At the PBEsol level, Fe substituting for Al (11-fold site) in delta-Pd2Al3 (P-3m1) (1 in 18) shows an electronic DOS in a window of about ±0.4 eV centered on the Fermi energy of 0.346 states/eV per atom, a spin polarisation near the Fermi level of -20.33 %, a total magnetization of the cell of 3.361 Bohr magnetons and a largest on-site spin moment of 3.046 Bohr magnetons.
According to PET-MAD-S 1.6 (machine-learned potential), neutral interstitial B in Y₆Ge₂As₃Se (#2) (36-atom cell, from the pure elements) has a formation energy of 0.1 eV.
According to r2SCAN, the (101̄0) facet of Ca₂Mg₃Zn (#194) (15.9 Å film) has a surface energy σ of 0.7 J/m².
At the r2SCAN level, neutral interstitial C in Mg₂NiIn₈ (#123) (33-atom cell, from the pure elements) shows a formation energy of 2.5 eV.
At the HSE06 level, a neutral In vacancy (5-fold site) in Ba₄SrIn₆ (#187) (33-atom cell, from the pure elements) (remark: doubtful: it includes the strain energy of another functional's geometry) shows a formation energy of 1.0 eV.
At the r2SCAN level, a neutral Sb vacancy in a sheet of SbTeCl (36-atom cell) shows a thickness d from the bottommost to the topmost atom of 3.846 Å, an average outward breathing displacement of the defect's nearest neighbours of -0.119 Å and a maximum host-atom displacement Δr_max of 0.931 Å.
According to HSE06, a free-standing 2D crystal of CaSn₂Br₆ (#12) (2 layers) has an electron affinity (EA) of 3.8 eV.
According to MACE-MPA-0 (machine-learned potential), LaSbO₂Te (#107) has a volume of 21 A^3/atom.
At the AM05 level, a Ge atom occupying a Si lattice site in TiPdSi (#62) (1 in 8) (remark: doubtful: it includes the strain energy of another functional's geometry) shows a substitution energy of 0.5 eV.
At the HSE06 level, the (112̄0) facet of ζ-Ti₄N₃ (5.9 Å film) shows an electron work function of 3.0 eV.
According to vdW-DF, a neutral La-on-Ga antisite (4-fold site) in La2Ir4CuGa3 (P-4m2) (30-atom cell, from the pure elements) (remark: doubtful: it includes the strain energy of another functional's geometry) has a formation energy of 1.4 eV.
According to PBEsol, a neutral Co-on-Zn antisite (12-fold site) in HfCo₄Zn₈ (#12) (26-atom cell, from the pure elements) has a formation energy of 0.0 eV.
At the r2SCAN level, a Mg atom occupying an In lattice site (site 2 of 2) in In₂Ga₆AsSb₇ (#1) (1 in 6) shows an a of 4.350 Å, a lattice constant b of 4.351 Å, a cell length c of 28.88 Å, a mean distance between the dopant and its 4 nearest neighbours of 2.729 Å and a volumetric strain based on volume per atom of -0.422 %.
At the r2SCAN level, the (100) facet of RbLi₂F₃ (#71) (3.8 Å film) shows a surface energy σ of 0.5 J/m².
At the HSE06 level, Ge₈SSe₂Te₅ (#6) shows a calculated largest spacing between adjacent energy levels near the Fermi level of 0.599 eV and a calculated gap between the highest occupied and lowest unoccupied levels of 0.599 eV.
According to r2SCAN+D3(BJ), the (100) facet of Hg₂ZnTe₃ (#119) (6.7 Å film) has a surface energy σ of 0.3 J/m².
According to r2SCAN+SOC, the (001) facet of LaRhIn₂ (#63) (4.0 Å film) (remark: doubtful: it includes the strain energy of another functional's geometry) has a surface energy σ of 1.2 J/m².
According to HSE06, the (110) surface of MnCo2Al (Fm-3m) (4.0 Å film) (remark: doubtful: it includes the strain energy of another functional's geometry) has a surface energy σ of 2.0 J/m².
At the PBEsol level, BaIrNiAs₂ (#119) shows a lowest zone-centre optic mode frequency (negative when imaginary) of 80.79 cm^-1.
At the r2SCAN+rVV10 level, the (101̄0) facet of PbSe (#194) (7.3 Å film) shows an ionization energy of 5.0 eV.
According to LDA, the (101̄0) facet of RhNi₂Te₆ (#162) (17.5 Å film) has an electronic DOS in a window of about ±0.2 eV centered on the Fermi energy of 0.570 states/eV per atom.
At the r2SCAN level, MnFeSi (#189) shows a bulk elastic modulus of 163 GPa.
According to PBEsol, CrFePt₆ (#123) has an electronic DOS in a window of about ±0.4 eV centered on the Fermi energy of 1.195 states/eV per atom, a spin polarisation near the Fermi level of 9.96 % and a largest on-site spin moment of 3.226 Bohr magnetons.
At the HSE06 level, a neutral O vacancy (site 6 of 6) in Gd₅V₂O₁₂ (#5) (38-atom cell) shows a calculated gap between the highest occupied and lowest unoccupied levels of 2.134 eV, a total magnetization of the cell of 74 Bohr magnetons and a largest on-site spin moment of 6.933 Bohr magnetons.